* Nd-Ni-Ga compound NdNiGa4 (Cmcm), (010) surface plane: r2SCAN adsorption energy of intact H2S (r²SCAN) -0.83 eV
* W-Ni-Pt compound W2Ni3Pt4 (C2/m), (310) surface plane: r2SCAN adsorption energy of intact H2S (r²SCAN) -1.00 eV
* Pd5GaAs (palladium gallium arsenide) (P4/mmm), (100) surface plane: r2SCAN adsorption energy of intact H2S (r²SCAN) -0.73 eV
* La2Pt3GaSi4 (lanthanum platinum gallium silicide) (Ibam), (101) surface plane: r2SCAN adsorption energy of intact H2S (r²SCAN) -0.64 eV
* AuCu3-type YPd3, (111) surface plane: r2SCAN adsorption energy of intact H2S (r²SCAN) -0.78 eV
* MnPd4 (I4/m), (121) surface: r2SCAN adsorption energy of intact H2S (r²SCAN) -0.78 eV
* L10 FePt, (101) surface plane: r2SCAN adsorption energy of intact H2S (r²SCAN) -0.53 eV
* La2Pd4GaGe3 (lanthanum palladium gallium germanide) (P4mm), (103) surface plane: r2SCAN adsorption energy of intact H2S (r²SCAN) -0.62 eV
* Sr-Pd-Ga compound SrPd2Ga3 (P6/mmm), (10-10) surface plane: r2SCAN adsorption energy of intact H2S (r²SCAN) -0.58 eV
* TmNi3Ga2 (P6/mmm), (30-31) surface: r2SCAN adsorption energy of intact H2S (r²SCAN) -0.94 eV
* Pd4AuB (palladium gold boride) (C2/m), (10-1) surface plane: r2SCAN adsorption energy of intact H2S (r²SCAN) -0.89 eV
* Nd-Ni-Al compound NdNiAl4 (Cmcm), (010) surface plane: r2SCAN adsorption energy of intact H2S (r²SCAN) -0.80 eV
* Pd-Au-Ga compound Pd6Au3Ga (P21/m), (31-1) surface plane: r2SCAN adsorption energy of intact H2S (r²SCAN) -0.86 eV
* Pd5TlAs (palladium thallium arsenide) (P4/mmm), (001) surface plane: r2SCAN adsorption energy of intact H2S (r²SCAN) -0.64 eV
* CuAu-type NiPt, (101) surface plane: r2SCAN adsorption energy of intact H2S (r²SCAN) -0.57 eV
* Tm5Ni2In4 (Pbam), (010) surface: r2SCAN adsorption energy of intact H2S (r²SCAN) -0.93 eV
* TbPdSn (P-62m), (11-21) surface: r2SCAN adsorption energy of intact H2S (r²SCAN) -0.71 eV
* La2PdGa7 (P4mm), (112) surface: r2SCAN adsorption energy of intact H2S (r²SCAN) -0.63 eV
* Ni6Si2B (P-62m), (11-21) surface plane: r2SCAN adsorption energy of intact H2S (r²SCAN) -1.04 eV
* Y3Pt2In3 (P-62m), (11-21) surface: r2SCAN adsorption energy of intact H2S (r²SCAN) -0.67 eV
* Mn-Pd compound Mn3Pd7 (Cmmm), (511) surface plane: r2SCAN adsorption energy of intact H2S (r²SCAN) -0.52 eV
* Ca-Pd-Hg compound CaPdHg5 (P4/mmm), (112) surface plane: r2SCAN adsorption energy of intact H2S (r²SCAN) -0.51 eV
* CrNi2B4 (chromium nickel boride) (Immm), (001) surface plane: r2SCAN adsorption energy of intact H2S (r²SCAN) -0.55 eV
* Pd7In (Fm-3m), (111) surface: r2SCAN adsorption energy of intact H2S (r²SCAN) -0.80 eV